{"compound": "substitutional fluorine impurity (F_O) in amorphous In-Ga-Zn-O of composition In:Ga:Zn = 1:2:1", "system": "on a threefold-coordinated O site with Ga neighbors at 1.82, 1.85 and 2.09 Å in the pristine host", "method": "DFT-r2SCAN", "remark": "a learned potential made the glass; not checked against measurements; one site in one model; the ion has left its site, so it's more like an interstitial near a neutral vacancy", "transition level below conduction band (+1/-1) [eV]": -0.39}
{"compound": "monoclinic ZrO2", "space_group": "P21/c", "system": "In migration by the interstitial mechanism, path: the lowest for long-range travel within one plane, charge +3", "method": "DFT-HSE06", "remark": "a rival form or path lies close; not checked against measurements", "migration volume (positive if pressure raises the barrier) [Å³]": 10.2, "slope of the migration barrier with tensile biaxial strain in the (001) plane [meV/%]": -59, "slope of the migration barrier with tensile strain under uniaxial stress along [100] [meV/%]": -52}
{"compound": "wurtzite-type CoO(0001) surface with a bridging OH coverage of 5.7 nm⁻² (model of the native oxide of Co)", "system": "reaction Ru(EtCp)2 → C14H17Ru* + H* (by C-H scission; Ru(EtCp)2 = bis(ethylcyclopentadienyl)ruthenium) at a full inhibitor layer of butanethiol (bound by BuSH + OH* → C4H9S* + H2O; 5.7 per nm²), less one molecule per cell,, 1.40 nm² supercell, gas pressure 10 Pa", "method": "transition-state theory on rev-vdW-DF2//r²SCAN+rVV10", "remark": "not checked against measurements; from a constrained structure, not a true saddle; the final products' energy is unknown; this method nearly closes the oxide's gap; with estimated vibrations", "log10 of the net rate per site in s⁻¹, ignoring competing reactions (150 °C)": -34.0, "log10 of the net rate per site in s⁻¹, ignoring competing reactions (250 °C)": -27.8, "log10 of the net rate per site in s⁻¹, ignoring competing reactions (350 °C)": -23.5}
{"compound": "fragmentation of gaseous Y(SiH3)3 into Y(SiH3)2 and SiH3⁻ upon electron capture", "method": "PBE0-D3(BJ)//ωB97X-D3(BJ)", "remark": "not checked against measurements", "thermochemical threshold energy at 0 K [eV]": 1.06}
{"compound": "CuAl2", "space_group": "I4/mcm", "system": "hydrogen atoms inserted at random interstitial positions, 2.9 defects per 100 lattice sites", "method": "DFT-PBEsol", "typical distance from H to the nearest H [Å]": 4.37, "typical distance from H to the nearest Cu [Å]": 3.21, "typical distance from H to the nearest Al [Å]": 1.66, "typical distance from Cu to the nearest Cu [Å]": 2.42, "typical distance from Cu to the nearest Al [Å]": 2.51, "typical distance from Al to the nearest Al [Å]": 2.71}
{"compound": "Si(100) (2×1) reconstructed surface with every dimer atom capped by one Cl", "system": "reaction aniline → NHPh* + H* (by N-H scission, opening one of the surface's Si-Si bonds), supercell area of 1.18 nm²", "method": "HSE06-D3(BJ)//r²SCAN+rVV10", "remark": "not checked against measurements", "reaction energy (from the separated reactants to the adsorbed products, with the surface annealed) [eV]": 0.10}
{"compound": "reaction Ti(N(CH3)2)3Cp(g) + 2 SiH3N(CH3)2(g) → TiSi2(s) + 5 CH3NCH2(g) + 5/2 C2H4(g) + 3 H2(g)", "method": "CCSD(T) with measured sublimation enthalpies and rev-vdW-DF2's formation energy of the solid", "reaction enthalpy at 298 K [eV]": 5.96}
{"compound": "Li2MgTl", "space_group": "Fm-3m", "system": "r2SCAN-optimized geometry", "method": "DFT-HSE06", "ballistic conductance per area (across the (001) plane) [×10¹⁵ S/m²]": 0.632, "ballistic conductance per area (across the (110) plane) [×10¹⁵ S/m²]": 0.656, "ballistic conductance per area (across the (111) plane) [×10¹⁵ S/m²]": 0.672}
{"compound": "gas-phase dissociative ionization e⁻ + SiHMe2 → SiMe2⁺ + H + 2 e⁻", "method": "ωB97M-V//ωB97X-D3(BJ)", "remark": "not checked against measurements", "thermochemical threshold energy at 0 K [eV]": 10.42}
{"compound": "quartz (SiO2)", "space_group": "P3_221", "system": "B_Si–P_Si pair, charge -1, spin 1/2, about C1 symmetry, nucleus: O with 1 P at 1.61 Å and 1 Si at 1.62 Å, 1.61 Å from the atom with the most spin, the higher in isotropic coupling's size of 2 such", "method": "DFT-HSE06", "remark": "this charge is never the stable one", "principal ¹⁷O hyperfine value (smallest in size) [MHz]": -20.4, "principal ¹⁷O hyperfine value (middle in size) [MHz]": -20.7, "principal ¹⁷O hyperfine value (largest in size) [MHz]": -34.8, "core-polarization part of the isotropic ¹⁷O hyperfine coupling [MHz]": 3.04}
{"compound": "NiF2(110)", "system": "reaction Ni* + 2 F* + Sn(acac)2(g) → Ni vacancy + NiF(acac)(g) + SnF(acac)(g) at a top Ni atom (originally bonded to 5 F), 1.20 nm² cell", "method": "RPBE//r²SCAN+rVV10", "remark": "r2SCAN+rVV10 missed its lab check on which materials etch", "overall reaction energy per atom removed [eV]": 1.60}
{"compound": "Nb5Sb4", "space_group": "I4/m", "system": "r2SCAN-optimized geometry", "method": "DFT-r2SCAN", "product ρλ of resistivity and mean free path (constant mean free path, along a) [×10⁻¹⁶ Ω m²]": 28.0, "product ρλ of resistivity and mean free path (constant mean free path, along c) [×10⁻¹⁶ Ω m²]": 20.3, "product ρλ of resistivity and mean free path (constant mean free path, from the conductivity's mean over directions) [×10⁻¹⁶ Ω m²]": 24.8}
{"compound": "a-Al2O3 slab with 7.2 surface OH per nm²", "system": "Mo(CO)6 adsorbed on a full inhibitor layer of acetic acid (bound by AcOH + OH* → C2H3O2* + H2O; 5.4 per nm²), supercell area of 1.11 nm²", "method": "transition-state theory on ωB97M-V//r²SCAN+rVV10", "remark": "not checked against measurements; one patch of a glass that a learned potential made; the reference layer relaxed to a lower form; the slab has a lower form; with estimated vibrations", "Arrhenius activation energy of molecular desorption (250 °C) [eV]": 0.52, "log10 of the rate constant of molecular desorption in s⁻¹ (150 °C)": 10.2, "log10 of the rate constant of molecular desorption in s⁻¹ (250 °C)": 11.4, "log10 of the rate constant of molecular desorption in s⁻¹ (350 °C)": 12.2}
{"compound": "interstitial hydrogen in amorphous gallium zinc oxide (Ga:Zn = 1:5)", "system": "mean value over the sites", "method": "DD-PBE0", "remark": "a learned potential made the glass; not checked against measurements; leaves out levels buried in the valence band, so may be too shallow; some of its traps are shallow in r2SCAN, and may ionise in a larger cell", "filled Kohn-Sham defect level relative to the conduction band minimum (charge -1, as a hydroxyl beside two trapped electrons) [eV]": -1.97}
{"compound": "an isolated pair of neutral Be and Cl atoms", "system": "lowest electronic state found, relative to the separate atoms", "method": "scalar-relativistic ωB97M-V", "remark": "not checked against measurements", "interaction energy (1.3 Å apart) [eV]": 1.555, "interaction energy (1.4 Å apart) [eV]": -1.067, "interaction energy (1.5 Å apart) [eV]": -2.628}
{"compound": "the gas-phase reaction Co(MeCp)(cod) + NH3 → Co(NH2)(cod) + MeCpH", "system": "cod: 1,5-cyclooctadiene", "method": "PBE0-D3(BJ)", "remark": "not checked against measurements; the products need a change of spin; the barrier from the reactants' complex may be much higher", "activation enthalpy at 298 K (one step, from separated reactants) [kJ/mol]": 194.8, "activation entropy at 298 K and 1 bar (one step, from separated reactants) [J/(mol K)]": -137}
{"compound": "thermal ALD of Ir on Ir(111) from Ir(CH2CHCHCH2)Cp, then HCOOH", "system": "doses: 10 Pa for 2 s then 100 Pa for 10 s, with 5 s purges", "method": "a mean-field microkinetic model on r²SCAN+rVV10//rev-vdW-DF2 (worse than guessing on published processes)", "remark": "this model missed its lab check; the model has no sink for the precursor's carbon, so any that stays limits growth; no growth of Ir, with solid C favoured; that may be false, as this functional puts deposition too far uphill; not yet steady", "net Ir growth per cycle (100 °C) [atoms/nm²]": 0.00, "net Ir growth per cycle (400 °C) [atoms/nm²]": 0.0057}
{"compound": "elementary step Co(cyclo[C(CHCH3)CHCHCHCH])(ads) → Co(ads) + cyclo[C(CHCH3)CHCHCHCH](ads) on the Co(0001) surface", "method": "rev-vdW-DF2", "remark": "this method missed its lab check", "activation barrier from the adsorbed reactant [eV]": 0.20}
{"compound": "aqueous conversion of [Cu(OH)(H2O)5]²⁺ (octahedral, triplet) to [Cu(OH)(H2O)5]²⁺ (octahedral, singlet)", "method": "r²SCAN-D4/SMD//B3LYP-D4 with no outer waters", "remark": "not checked against measurements; a ligand is largely a radical, so the oxidation state is only formal", "standard Gibbs energy change at 25 °C [kJ/mol]": -10.6}
{"compound": "H_i in a-In-Ga-Zn-O (In:Ga:Zn = 1:1:4)", "system": "mean over 9 sites with 2 Zn around the site, Fermi level at the conduction band minimum, against ½H2", "method": "DFT-HSE06", "remark": "a learned potential made the glass; not checked against measurements", "formation energy (charge -1, counting only the hydride at -1) [eV]": 0.92}
{"compound": "removal of one chlorine atom from an isolated CCl2Br molecule to leave CClBr", "method": "PBE0-D3(BJ)//ωB97X-D3(BJ)", "remark": "not checked against measurements", "bond dissociation energy at 0 K [eV]": 3.14}
{"compound": "initially bare Al(110), after adsorbing 26.7 O per nm²", "system": "0.90 nm² cell", "method": "r²SCAN+rVV10", "remark": "a rebuilt layer, which a real surface needn't reach; from a provisional projection", "mean ICOHP of the intact back bonds to Al before the modification (surface Al bonded to 3 O of the added atoms) [eV]": -1.75, "mean ICOHP of the intact back bonds to Al after the modification (surface Al bonded to 3 O of the added atoms) [eV]": -1.47}
{"compound": "substitutional nitrogen impurity (N_O) in amorphous In-Ga-Zn-O of composition In:Ga:Zn = 3:2:1", "system": "O site, first coordination shell in the undefected structure: 2 Ga (1.85, 1.88 Å) + 1 In (2.20 Å)", "method": "DFT-r2SCAN", "remark": "a learned potential made the glass; not checked against measurements, and a related check on crystals missed; one site in one model", "transition level above valence band (+1/-1) [eV]": 0.87}
{"compound": "gaseous TaCl5(C2H4)", "system": "name: pentachloro(ethylene)tantalum", "method": "B2GP-PLYP-D3(BJ)//ωB97X-D3(BJ)", "remark": "not checked against measurements", "vertical ionization energy [eV]": 10.70, "adiabatic ionization energy (the cation is rearranged) [eV]": 9.35, "vertical electron affinity [eV]": 2.13, "adiabatic electron affinity [eV]": 2.61, "anion vertical detachment energy [eV]": 3.22}
{"compound": "Mo adatom on Mo(211)", "method": "transition-state theory on RPBE with r²SCAN+rVV10's prefactor", "remark": "the same calculation in r2SCAN+rVV10 missed its lab check on barriers; the prefactor is assumed, and may be tenfold off", "rate per path of exchange with a surface atom (25 °C) [s⁻¹]": 6.9e-07, "rate per path of exchange with a surface atom (100 °C) [s⁻¹]": 0.0038, "rate per path of exchange with a surface atom (250 °C) [s⁻¹]": 71, "rate per path of exchange with a surface atom (400 °C) [s⁻¹]": 17000}
{"compound": "vacant O site with 2 N occupying 2 adjacent O sites, near the amorphous Al2O3/amorphous InGaZnO4 interface", "system": "0.2 Å deep in a-InGaZnO4, measured from interface 1", "method": "DFT-r2SCAN", "remark": "one site in one model; one charge is only metastable; the defect moves or rebonds away from this site; includes a wider rearrangement of the stack; an unsure charge correction; the same calculation in HSE06 missed its lab check", "transition level above valence band of amorphous InGaZnO4 (+4/+3) [eV]": 2.36}
{"compound": "substitutional Ta at the Ni site 0.7 Å below the Si-terminated NiSi2(111) surface", "method": "BEEF-vdW on rescaled rev-vdW-DF2 geometries", "remark": "the same calculation in rev-vdW-DF2 missed its lab check on pure metals; reference state: a whole plane shifted sideways, so it may depend on the slab's size", "segregation energy (from the like site 3.8 Å deep, negative if this site is favored) [eV]": -0.78}
{"compound": "L12 NbRu3", "system": "grain-boundary-free, perfectly rough surfaces (p = 0), orientationally averaged", "method": "PBEsol + a Boltzmann size-effect model", "remark": "not checked against measurements; its bulk resistivity comes from a calculation that missed its lab check", "thin-film resistivity at 295 K (5 nm thick) [μΩ cm]": 17.2, "thin-film resistivity at 295 K (10 nm thick) [μΩ cm]": 14.5, "thin-film resistivity at 295 K (20 nm thick) [μΩ cm]": 13.2, "thin-film resistivity at 295 K (50 nm thick) [μΩ cm]": 12.4}
{"compound": "amorphous phase of In-Ga-Zn-O with 2:1:2 cation stoichiometry", "system": "In atom (neighbours O at 2.10, 2.11, 2.12, 2.16 and 2.32 Å; nearest metal Zn at 3.07 Å), pristine, quenched model 1", "method": "DFT-r2SCAN", "remark": "not checked against measurements; a learned potential made the glass", "initial-state In 1s binding-energy shift (relative to its element's mean in the defect-free film) [eV]": -0.18}
{"compound": "amorphous InGaZnO4", "system": "Zn atom (neighbours O at 1.93, 1.99, 2.05 and 2.08 Å; H at 1.74 Å; nearest metal Zn at 3.09 Å; 1.74 Å from the defect) at an O vacancy holding two H (charge +1; as two H on metals; the missing O was bonded to 2 In, 1 Ga and 1 Zn; nearest metals In at 2.1 Å, Zn at 2.2 Å, Ga at 2.3 Å, In at 2.7 Å and Zn at 3.1 Å)", "method": "DFT-r2SCAN", "remark": "a learned potential made the glass; the structure isn't a minimum in HSE06; this form is never the stable one in HSE06", "net s spin on the atom (in its PAW sphere) [electrons]": -0.011, "net p spin on the atom (in its PAW sphere) [electrons]": 0.002, "net d spin on the atom (in its PAW sphere) [electrons]": 0.081}
{"compound": "Ga-Zn-O in the amorphous phase (Ga:Zn at. ratio 5:1)", "system": "Ga atom (neighbours O at 1.82, 1.83 and 1.89 Å; nearest metal Ga at 2.66 Å; 4.67 Å from the defect) with the most spin in its sphere at an O vacancy holding one H (charge 0; as H on metal; the missing O was bonded to 2 Ga and 2 Zn; nearest metals Zn at 1.8 Å, Ga at 1.9 Å, Zn at 2.2 Å, Ga at 2.3 Å and Ga at 3.2 Å)", "method": "LAK on r²SCAN geometries", "remark": "a learned potential made the glass; this form is never the stable one in HSE06", "net s spin on the atom (in its PAW sphere) [electrons]": 0.085, "net p spin on the atom (in its PAW sphere) [electrons]": 0.105, "net d spin on the atom (in its PAW sphere) [electrons]": 0.016}
{"compound": "MoSi2", "space_group": "I4/mmm", "system": "C11b structure, in biaxial tension in (001), equal strains in the plane, free along its normal", "method": "DFT-PBEsol", "remark": "not checked against measurements", "ideal biaxial strength (first peak of the true stress) [GPa]": 35.4, "engineering biaxial strain at the peak stress [%]": 16}